With r²SCAN, we obtain for O4VZn2 (#91) (remark: the magnetic order is undecided) a total magnetic moment per atom of 0.14 μB/atom.

With r²SCAN, we obtain for FeGaV6 (#200) a ρ of 6.90 g/cm3, a signed distance to the hull of all other phases (positive above) of 20 meV/atom, an E_coh per atom of 4.60 eV atom⁻¹ and a D(E_F) of 0.66 per eV per atom.